Computed values

When Hf4TiC2N3 (space group Immm) is calculated with DFT-r2SCAN, the DOS near E_F (about ±0.4 eV) is 0.307 states/eV per atom. We ran DFT-PBEsol on Na(Ca) (next to 3 Ag, 6 P and 3 Zn) in Ca₃Ag₂Zn₂P₄ (space group P-3m1) (1 in 9) and found that its DOS near E_F (about ±0.4 eV) is 0.082 states/eV per atom. When Sb(Si) in Nb₃Si₂ (space group P4/mbm) (1 in 12) is calculated with TM, the DOS near E_F (about ±0.4 eV) is 0.604 states/eV per atom. We ran DFT-r2SCAN on V(Ba)× (12-fold site) in Ba₃Rh₂O₇ (space group I4/mmm) (24-atom cell) and found that its DOS near E_F (about ±0.4 eV) is 0.430 states/eV per atom, its spin polarization around the Fermi energy is -62.34 %, its total spin moment m_s of the cell is 7.252 Bohr magnetons and its largest single-site spin moment (m_max) is 0.950 Bohr magnetons. We ran HISS on C substituting for N (site 5 of 5) in HfZr3NbN5 (space group Cm) (1 in 15) and found that its DOS near E_F (about ±0.4 eV) is 0.260 states/eV per atom. We ran DFT-PBEsol on In(Al) (next to 12 Al) in Cu₂Al₅ (space group R-3m) (1 in 35) and found that its DOS near E_F (about ±0.4 eV) is 0.354 states/eV per atom. When V(N)× in Ni₆In₂N (space group Fm-3m) (36-atom cell) is calculated with DFT-PBEsol (remark: doubtful: the average over energy may be far from the value at the Fermi level itself, and can even change the other way), the DOS near E_F (about ±0.4 eV) is 0.624 states/eV per atom. We ran DFT-HSE06 on v(Cr)× (site 1 of 3) in V₄Cr₃Ga (space group P4/mmm) (32-atom cell) and found that its DOS near E_F (about ±0.4 eV) is 0.491 states/eV per atom. We ran HISS on a neutral Sc vacancy (4-fold site) in Sc6RuCo (space group I4/mmm) (32-atom cell) and found that its DOS near E_F (about ±0.4 eV) is 0.434 states/eV per atom, its spin polarization around the Fermi energy is 61.97 % and its largest single-site spin moment (m_max) is 1.636 Bohr magnetons. When an isolated sheet of Hf₃TaSe₈ is calculated with DFT-r2SCAN, the DOS near E_F (about ±0.4 eV) is 0.304 states/eV per atom. When MgPd₂Au₅ (space group Pbam) is calculated with optB88-vdW, the DOS near E_F (about ±0.4 eV) is 0.282 states/eV per atom. When Mn(Fe) in FePt₂Zn (space group P4/mmm) (1 in 8) is calculated with DFT-PBEsol, the DOS near E_F (about ±0.4 eV) is 0.523 states/eV per atom, the spin polarization around the Fermi energy is -34.69 %, the total spin moment m_s of the cell is 28.19 Bohr magnetons and the largest single-site spin moment (m_max) is 3.576 Bohr magnetons. We ran MS-PBEl on Cu₂CdSnBi₂ (space group P-4m2) (remark: doubtful) and found that its DOS near E_F (about ±0.4 eV) is 0.341 states/eV per atom and its energy relative to the composition-weighted average of CuSnBi and CuCdBi in their F-43m forms is 7.560 meV atom⁻¹. When YCuSi (space group Pmmm) is calculated with BLYP, the DOS near E_F (about ±0.4 eV) is 0.495 states/eV per atom. We ran DFT-HSE06 on Se(C) in Nb₂AlC MAX phase (1 in 8) and found that its DOS near E_F (about ±0.4 eV) is 0.330 states/eV per atom. We ran DFT (LDA) on Sr₂Au₃Ga (space group Pmm2) and found that its DOS near E_F (about ±0.4 eV) is 0.508 states/eV per atom. When TiTaCo2Al4 (space group P4mm) is calculated with WC, the DOS near E_F (about ±0.4 eV) is 0.699 states/eV per atom. When NbW₂Al (space group Immm) is calculated with DFT (LDA), the DOS near E_F (about ±0.4 eV) is 0.878 states/eV per atom. When Si(Ga)× in PtGaSi (space group F-43m) (48-atom cell) is calculated with DFT-PBEsol (remark: doubtful), the DOS near E_F (about ±0.4 eV) is 0.370 states/eV per atom. We ran optB88-vdW on PdNb₂Se₆ (space group C2/m) and found that its DOS near E_F (about ±0.4 eV) is 0.229 states/eV per atom. We ran r²SCAN+SOC on Sc₆P₂As₃Sb (space group C2/m) and found that its DOS near E_F (about ±0.4 eV) is 0.134 states/eV per atom. We ran DFT-PBEsol on LaYMo₂O₈ (space group I-4m2) and found that its DOS near E_F (about ±0.4 eV) is 0.534 states/eV per atom, its spin polarization around the Fermi energy is 56.30 %, its highest Γ-point phonon frequency of the simulation cell is 845.8 1/cm and its largest single-site spin moment (m_max) is 0.505 Bohr magnetons. When CuMnTe₂ (space group P-4m2) is calculated with PBEsol+SOC, the DOS near E_F (about ±0.4 eV) is 0.453 states/eV per atom, the largest single-site spin moment (m_max) is 3.941 Bohr magnetons and the highest atom-resolved orbital moment m_L in absolute value is 0.055 Bohr magnetons. When Sn(In) in Ag₅In (space group R3m) (1 in 4) is calculated with DFT-HSE06 (remark: doubtful), the DOS near E_F (about ±0.4 eV) is 0.227 states/eV per atom. When v(V)× (next to 1 Ti and 7 V) in TiV₇ (space group R-3m) (32-atom cell) is calculated with DFT-PBEsol, the DOS near E_F (about ±0.4 eV) is 1.530 states/eV per atom. When Ti₅MoCo₄ (space group P4/mmm) is calculated with HISS, the DOS near E_F (about ±0.4 eV) is 0.581 states/eV per atom. When Co₃Ni (space group P-6m2) is calculated with DFT-r2SCAN, the DOS near E_F (about ±0.4 eV) is 0.789 states/eV per atom, the spin polarization around the Fermi energy is -67.65 % and the largest single-site spin moment (m_max) is 1.806 Bohr magnetons. We ran DFT-PBEsol on Zn(Al) in fluorite-type PtAl₂ (space group Fm-3m) (1 in 16) and found that its DOS near E_F (about ±0.4 eV) is 0.391 states/eV per atom. We ran DFT (LDA) on ZrV₆Mn₂ (space group C2/m) and found that its DOS near E_F (about ±0.4 eV) is 1.086 states/eV per atom. When V(Zr)× (next to 1 La and 11 Zr) in LaZr₈ (space group I4/mmm) (27-atom cell) is calculated with DFT (LDA), the DOS near E_F (about ±0.4 eV) is 1.374 states/eV per atom. We ran MS0 on TiIrGe (space group Pnma) and found that its DOS near E_F (about ±0.4 eV) is 0.635 states/eV per atom. We ran DFT-r2SCAN on V(Zn)× (5-fold site) in Ba₂Zn₃In₄Sn (space group P-4m2) (30-atom cell) and found that its DOS near E_F (about ±0.4 eV) is 0.398 states/eV per atom.